{"formula": "single Hf atom on freestanding pristine monolayer GaSe", "xc": "rev-vdW-DF2 on r2SCAN+rVV10 geometries", "remark": "the same calculation in r2SCAN+rVV10 missed its lab check; the highest hop lies on one face, not in the crossing", "saddle-point energy for passing through, measured from the free-atom limit [eV]": -0.95}
{"formula": "amorphous SiO2 dried to 1.4 free OH per nm², with strained Si atoms exposed", "case": "reaction SiH3Me → SiCH5* + H* (SiH3Me = methylsilane), 1.45 nm² slab cell, gas phase at 10 Pa", "xc": "transition-state theory on HSE06-D3(BJ)//r2SCAN+rVV10", "remark": "r2SCAN+rVV10 missed its lab check on sticking probabilities; one patch of a glass that a learned potential made; the product can fall back, so it assumes a further step that takes 1 s; the slab has a lower form; with estimated vibrations", "log10 of the site-normalized net reaction rate in s⁻¹ at 150 °C, with competing channels neglected": 0.6, "log10 of the site-normalized net reaction rate in s⁻¹ at 250 °C, with competing channels neglected": 0.5, "log10 of the site-normalized net reaction rate in s⁻¹ at 350 °C, with competing channels neglected": -1.0, "log10 of the site-normalized net reaction rate in s⁻¹ at 450 °C, with competing channels neglected": -2.6}
{"formula": "β-trisilicon tetranitride", "sg": "P63/m", "case": "O-vacancy pair (ON–VSi), charge -3, Cs symmetry, atom: the defect's O, with 2 Si as neighbours", "xc": "r²SCAN", "remark": "further local modes may be missing", "Si–O–Si valence angle [deg]": 133}
{"formula": "amorphous InGaZnO4", "case": "O atom (bonded to 1 In and 2 Ga; 1.71 Å from the defect) at interstitial H (charge -1; as a hydroxyl; nearest metals Zn at 2.5 Å, Ga at 2.6 Å, Ga at 2.6 Å, Zn at 2.7 Å and In at 3.0 Å)", "xc": "r²SCAN", "remark": "not checked against measurements; a learned potential made the glass; it may ionize in a larger cell; metals trap two of the electrons, and in HSE06 such forms are almost never as stable as charge +1; includes a lasting rearrangement of the glass; without the cell's charged background, about 0.2 eV higher per unit of positive charge; with the core hole its sign may differ", "ΔEB(O 1s, initial state) with respect to the pristine-film O average [eV]": 0.38, "initial-state O 1s core-level binding energy shift relative to the same atom in the defect-free structure [eV]": 0.59}
{"formula": "180° domain boundary on (11-20) in wurtzite ZnO", "case": "armchair IDB, ε11 = ε22 = +2% (3 = polar axis)", "xc": "r2SCAN+rVV10", "remark": "not checked against measurements", "domain-wall energy [mJ/m²]": 180.9, "domain-wall migration barrier per unit area [mJ/m²]": 98.1, "lattice depinning field of the domain wall moving as a whole, 0 K [MV/cm]": 13, "polarization difference across the domain wall [μC/cm2]": 152.5}
{"formula": "splitting of cyclo[CH(SiCl)CHCHCHCH]* into cyclopentadienyl* and SiCl* on C54-type TiSi2(111) with Si termination", "xc": "rev-vdW-DF2", "remark": "not checked against measurements; the surface itself rearranges", "reaction energy with each species adsorbed separately [eV]": -0.08}
{"formula": "an O vacancy in a stack of amorphous HfO2 between W(110) electrodes", "case": "1.2 Å from the electrode's outer plane at interface 1, at a site bonded to 1 Hf + 3 W, 8.8×10¹³ per cm²", "xc": "r²SCAN", "remark": "one site in one model; not checked against measurements", "formation energy with EF at the electrode Fermi level, relative to O2 molecules [eV]": 4.28, "O scavenging energy, site to electrode interstitial (negative if favorable) [eV]": 4.46, "E(O moved to nearer interface) − E(O at this site) [eV]": -0.22}
{"formula": "HCl adsorbed on Ir(111) with an Cl precoverage of 7.8 nm⁻²", "case": "surface cell area 1.03 nm²", "xc": "optB88-vdW//rev-vdW-DF2", "remark": "the same calculation in rev-vdW-DF2 missed its lab check on clean surfaces; the search may have missed a lower arrangement of the layer", "Ead (negative = bound) [eV]": -0.26}
{"formula": "bare Si(100) slab with buckled Si–Si dimers in p(2×2) periodicity", "case": "GeCl4 adsorbed, 1.18 nm² supercell", "xc": "transition-state theory on HSE06-D3(BJ)//r2SCAN+rVV10", "remark": "not checked against measurements; a lower, reacted state exists", "Arrhenius Ea for molecular desorption at 250 °C [eV]": 0.54, "log10[k_des,mol (s⁻¹)] at 150 °C": 9.3, "log10[k_des,mol (s⁻¹)] at 250 °C": 10.5, "log10[k_des,mol (s⁻¹)] at 350 °C": 11.3, "log10[k_des,mol (s⁻¹)] at 450 °C": 11.9}
{"formula": "bare Cu(111)", "case": "reaction Hf(OtBu)4 → C16H35HfO4* + H* (by C-H scission; Hf(OtBu)4 = tetrakis(tert-butoxo)hafnium) at a full inhibitor layer of pyridine (bound by pyridine → C5H4N* + ½ H2; 4.7 per nm²), 1.48 nm² cell", "xc": "r2SCAN+rVV10", "remark": "the inhibitors move aside, over an unknown barrier", "d(C–H) of the reacting pair at the TS [angstrom]": 1.90, "d(H–Cu) of the reacting pair at the TS [angstrom]": 1.59, "d(C–Cu) of the reacting pair at the TS [angstrom]": 2.22}
{"formula": "clean AlN(10-10)", "case": "C atom (bonded to 3 H and N; C-N 1.45 Å; one of 2 alike) of intact adsorbed SiH(NMe2)3, surface concentration Γ = 1.08 nm⁻²", "xc": "HSE06 ΔSCF on r2SCAN+rVV10 geometries", "remark": "its lab check passed, but had no case like this; at best metastable, as a reacted form is lower", "C 1s BE (vs. E_vac of the adsorbate-free surface, one-point calibration to experiment) [eV]": 292.49}
{"formula": "NbSi2", "sg": "P6222", "case": "interstitial P", "xc": "r2SCAN + defect scattering theory", "remark": "not checked against measurements", "Tr(Δρ0)/(3c) (c → 0) [μΩ cm per at.%]": 62.7, "specific residual resistivity along the a axis (dilute limit) [μΩ cm per at.%]": 77.0, "c-axis residual resistivity per atomic percent in the dilute limit [μΩ cm per at.%]": 34.1}
{"formula": "gaseous SiFI⁺", "case": "doublet, cation of: fluoroiodosilylene", "xc": "ωB97X-D3(BJ)", "E_ZPE [eV]": 0.098}
{"formula": "the gas-phase abstraction Ni(tmeda)Cl2 + OH → Ni(CH3N(CH3)CH2CHN(CH3)CH3)Cl2 + H2O", "case": "tmeda: tetramethylethylenediamine", "xc": "PW6B95-D3(BJ)//ωB97X-D3(BJ)", "remark": "the same calculation in ωB97M-V missed its lab check on activation energies; spin-contaminated", "298 K activation enthalpy for the doublet channel measured from the separated-reactant asymptote [kJ/mol]": 10.8}
{"formula": "4H-SiC", "sg": "P63mc", "case": "B on Si's site next to a vacancy of Si, in the lowest form on its migration path", "xc": "HSE06", "remark": "a rival form or path lies close; the pair may not be bound; the supercell may bias an open shell's anisotropy; not checked against measurements", "algebraically smallest eigenvalue of Pij, the elastic dipole tensor, in the -2 charge state with EF at the valence-band edge (positive if the crystal expands) [eV]": -9.7, "elastic dipole P_mid (intermediate eigenvalue, positive for outward expansion of the crystal), charge -2, EF = VBM [eV]": -4.8, "largest principal value of the elastic dipole tensor in charge state -2 with the Fermi level at the VBM (positive for lattice expansion) [eV]": -0.6}
{"formula": "F on O's site in amorphous In-Ga oxide (In:Ga = 1:1)", "case": "at an O site originally bonded to Ga at 1.89 Å, Ga at 1.92 Å, In at 2.16 Å, Ga at 2.20 Å, Fermi level at the conduction band minimum, against ½F2 and ½O2", "xc": "DD-PBE0", "remark": "a learned potential made the glass; not checked against measurements; one site in one model", "charged-state formation energy (q = +1) [eV]": -0.51}
{"formula": "Rh substituting for Ta in amorphous Ta50C25N25", "case": "averaged over sites", "xc": "PBEsol on r2SCAN geometries", "remark": "not checked against measurements; a learned potential made the glass; sites were chosen for an easy hop of the host's atom", "binding energy to a neighboring Ta vacancy (positive = attractive) [eV]": -0.52}
{"formula": "a Ge dangling bond (backed by two Ge and one O) with added F near the interface of Al2O3 on Ge(001)", "case": "0.2 Å into the Ge from interface 2, the lower (001) face of Ge against Al2O3", "xc": "HSE06", "remark": "one site in one model; the site was built around H, so may be tight; a lower structure may be missing; not checked against measurements", "detachment energy of fluorine as a free atom, with the charge state staying at 0 [eV]": 4.12, "binding energy relative to an isolated F atom with the Fermi level at the Ge valence band maximum (positive = bound) [eV]": 3.76, "F binding energy with respect to the isolated atom, Fermi energy at the centre of the Ge band gap (positive if binding is favourable) [eV]": 3.94, "binding energy relative to an isolated F atom with the Fermi level at the Ge conduction band minimum (positive = bound) [eV]": 3.60}
{"formula": "hydroxylated monoclinic HfO2(-111) with 2.3 terminal OH, 2.3 bridging OH and 2.3 H2O per nm², with HCOOH adsorbed", "case": "coverage 0.76 per nm², reacted: split into CHO2 (on Hf) and H (on O), 1 O-H bond opened", "xc": "r2SCAN+rVV10", "remark": "not checked against measurements; other products may be lower", "ΔE_ads, reactive, from the gas phase (exothermic < 0) [eV]": -1.76}
{"formula": "MeOH adsorbed on Ru(0001), with a quarter layer of O in hcp hollows (2×2)", "case": "adsorbed without dissociation, 0.99/nm²", "xc": "rev-vdW-DF2", "remark": "not checked against measurements", "energy of adsorption, negative when adsorption is favorable [eV]": -0.99}
{"formula": "tetragonal Zr2PdH2", "sg": "I4/mmm", "case": "structure optimized with r2SCAN", "xc": "PBEsol", "areal ballistic conductance for transport normal to the (001) plane [×10¹⁵ S/m²]": 0.752, "areal ballistic conductance for transport normal to the (100) plane [×10¹⁵ S/m²]": 0.781, "areal ballistic conductance for transport normal to the (110) plane [×10¹⁵ S/m²]": 0.802, "areal ballistic conductance for transport normal to the (101) plane [×10¹⁵ S/m²]": 0.792, "areal ballistic conductance for transport normal to the (111) plane [×10¹⁵ S/m²]": 0.812}
{"formula": "carbon-doped oxide (SiCOH) with one CH3 for every three Si (amorphous Si30C10O55H30 model)", "case": "one Kr atom, lowest-energy site in one cell, centered 3.23 Å from the nearest atom of the pristine glass, shortest contact Kr–H 3.25 Å", "xc": "r2SCAN+rVV10", "remark": "not checked against measurements; the glass is a bond-switching model", "energy of solution from the gas phase (negative if energetically favourable) [eV]": -0.28, "zero-point energy correction to the solution energy [eV]": 0.01}
{"formula": "the 180° domain wall on (31-40) in wurtzite MgS", "case": "an IDB* with a kink every 3½ cells, whose step moves those kinks, at -3% biaxial strain across the polar axis", "xc": "HSE06 on r2SCAN+rVV10 geometries", "remark": "not checked against measurements; small changes of the gap are unreliable", "calculated energy gap (of a single domain, on the supercell's k-mesh) [eV]": 4.63, "calculated energy gap (with the walls, on the supercell's k-mesh) [eV]": 4.69, "VBM energy measured from the VBM of a single domain [eV]": -0.02, "change in conduction band minimum from the single-domain value [eV]": 0.04}
{"formula": "cubic gallium(III) antimonide (GaSb)", "sg": "F-43m", "case": "Sc_Ga at the ISF on the (111) plane, net charge 0 e", "xc": "r²SCAN", "scandium Bader net charge at the nearest site to the fault plane [e]": 1.58, "nearest-neighbour distance of Sc at the site closest to the fault plane [angstrom]": 2.81, "Q_Bader(Sc), far from the fault [e]": 1.58, "distance between Sc and its closest neighboring atom, far from the fault [angstrom]": 2.805, "relaxation volume at a bulk-like site far from the fault plane [Å3]": 15.4}
{"formula": "dissociation of adsorbed SiC into adsorbed C and Si atoms on the Al/Sc-terminated Al3Sc(111) surface", "xc": "r2SCAN+rVV10//rev-vdW-DF2", "remark": "the same calculation in rev-vdW-DF2 missed its lab check", "energy barrier for the surface reaction from the adsorbed initial state [eV]": 0.47}
{"formula": "anatase-phase TiO2 doped with 1 Ti-site and 1 interstitial Be per 16-formula-unit cell", "case": "minimum-energy configuration among those examined, symmetry P1, at zero applied stress, ideal anatase axes ordered a ≤ b", "xc": "LDA", "remark": "not checked against measurements; includes local shifts around the defects", "mean Ti polar displacement along the a axis [angstrom]": 0.043, "mean polar displacement Δ_Ti along b [angstrom]": 0.004, "mean polar off-centring of titanium along the c axis [angstrom]": 0.021}
{"formula": "monoclinic (P21/c) Hf0.5Zr0.5O2 with Ca on 9.38% of the cation sites and compensating vacancies on 4.69% of the O sites", "case": "stress-free, one quasi-random Zr15Hf14Ca3O61 cell", "xc": "r2SCAN+rVV10", "average Born effective charge of Ca [e]": 2.50, "average Born effective charge of Hf [e]": 5.08, "average Born effective charge of Zr [e]": 5.16, "average Born effective charge of O [e]": -2.56}
{"formula": "elementary step Al(CH3)F2* + * → AlF2* + CH3* on Mo(321)", "xc": "r2SCAN+rVV10//rev-vdW-DF2", "remark": "the same calculation in rev-vdW-DF2 missed its lab check", "energy barrier for the surface reaction from the adsorbed initial state [eV]": 0.11, "transition-state energy referenced to the vapor-phase reactant [eV]": -2.73}
{"formula": "dissociation of adsorbed RuF into adsorbed Ru and F on Al-terminated RuAl(100)", "xc": "harmonic transition-state theory on rev-vdW-DF2", "remark": "this method missed its lab check on barriers; an earlier saddle may be higher", "log₁₀ of the forward rate constant kf (s⁻¹) at 200 °C": 12.4, "log₁₀ of the forward rate constant kf (s⁻¹) at 300 °C": 12.4, "log₁₀ of the forward rate constant kf (s⁻¹) at 400 °C": 12.4, "log10 of the reverse rate coefficient in s⁻¹ per surface site at 300 °C, for unit coverages of the reacting species": 5.8}
{"formula": "transition state in the aqueous cleavage of the Si-C bond of Si(CH3)3-CH3 (a cluster model of a low-k organosilicate) by OH⁻", "case": "3 further explicit waters, etchant at 1 mol/L, direct path with no adduct; at this point: Si-O forms, Si-C breaks and 2 H transfers", "xc": "B3LYP-D4/C-PCM", "Si–C distance to the leaving group [angstrom]": 2.666, "magnitude of the imaginary wavenumber [cm^-1]": 279, "interatomic distance r(Si-O) for the developing bond [angstrom]": 1.795, "attack angle relative to the bond to the leaving group [deg]": 176}
{"formula": "zinc-blende GaAs", "sg": "F-43m", "case": "Y on Ga's site", "xc": "DD-RSH-CAM", "minimum Y–As interatomic distance in charge state 0 [angstrom]": 2.66, "displacement of Y from the lattice site in charge state 0 [angstrom]": 0.28}
{"formula": "RhCl(CO)(a) → Rh(CO)(a) + Cl(a) on the Rh(211) facet", "xc": "harmonic transition-state theory on optB88-vdW//rev-vdW-DF2", "remark": "the same calculation in rev-vdW-DF2 missed its lab check on barriers", "log₁₀ of the forward rate constant kf (s⁻¹) at 200 °C": 11.6, "log₁₀ of the forward rate constant kf (s⁻¹) at 300 °C": 11.9, "log₁₀ of the forward rate constant kf (s⁻¹) at 400 °C": 12.1, "log10 of the reverse rate coefficient in s⁻¹ per surface site at 300 °C, for unit coverages of the reacting species": 10.3}